gaseous ZrCl3(NMe2) (name: trichloro(dimethylamido)zirconium) was studied in r2SCAN-D4//ωB97X-D3(BJ) (remark: not checked against measurements; a structure keeps a stray imaginary mode), where its adiabatic ionisation energy equals 8.33 eV. the reaction Mo((CH3)3CN)2(N(CH3)2)2(g) + 2 SiHCl3(g) + 3 H2(g) → MoSi2(s) + 2 CH3C(CH2)CH3(g) + 2 CH3NCH2(g) + 6 HCl(g) + 2 NH3(g) was studied in optB88-vdW//rev-vdW-DF2 (remark: this method missed its lab check, putting depositions too far uphill), where its reaction energy (electronic) equals 6.13 eV, its thermodynamic driving force as ΔG of reaction at 200 °C, each gas at 1 bar equals 1.55 eV, its thermodynamic driving force as ΔG of reaction at 300 °C, each gas at 1 bar equals 0.63 eV and its thermodynamic driving force as ΔG of reaction at 400 °C, each gas at 1 bar equals -0.28 eV. Within HSE06, gold atom replacing sulfur in a free-standing 1T-SnS2 monolayer (remark: depends on the cell's size; not checked against measurements) is found to have a formation energy when neutral (from fcc Au and α-S) of 2.41 eV. Ni at an interstitial site (Ni_i) in anosovite-type tantalum(V) nitride was studied in r2SCAN with HSE06 band edges (remark: a lower state may be missing; less sure for a partly filled d or f shell; a charge may not be stable), where its E(3+/4+) - E_VBM equals 0.01 eV and its E_CBM - E(3+/4+) equals 2.26 eV. Within PBE0-D3(BJ) on r2SCAN+rVV10 geometries, one Ar atom in amorphous Si3N4 (at one cell's lowest site, centred 2.55 Å from the nearest atom of the undisturbed glass, closest contact Ar to N 2.68 Å) (remark: not checked against measurements; a learned potential made the glass) is found to have a dissolution energy (referenced to the free gas, negative if favorable) of 1.06 eV. SiO adspecies on the Al termination of CuAl2(001) (theta phase) was studied in detailed balance with unit sticking on r2SCAN+rVV10//rev-vdW-DF2 (remark: the same calculation in rev-vdW-DF2 missed its lab check on binding energies), where its log10 of the thermal desorption rate constant k_des in s⁻¹ at 200 °C equals -14.3, its log10 of the thermal desorption rate constant k_des in s⁻¹ at 300 °C equals -8.9 and its log10 of the thermal desorption rate constant k_des in s⁻¹ at 400 °C equals -5.1. the reaction Ti(N(CH3)2)2Cl* → Ti(N(CH3)2)2* + Cl* on Al-terminated Al3Ti(110) was studied in harmonic transition-state theory on RPBE//rev-vdW-DF2, where its log10 k_fwd (s⁻¹) at 200 °C equals 8.9, its log10 k_fwd (s⁻¹) at 300 °C equals 9.6, its log10 k_fwd (s⁻¹) at 400 °C equals 10.1 and its lg(k_rev/s⁻¹) at 300 °C, site-normalised, unit coverages equals 10.8. NiAs-type CuSn was studied in PBEsol, where its unit cell dimension a equals 4.116 angstrom and its unit-cell parameter c equals 4.983 angstrom. In experiments on it, a = 4.198, c = 5.096 Å (NiAs type, 298 K).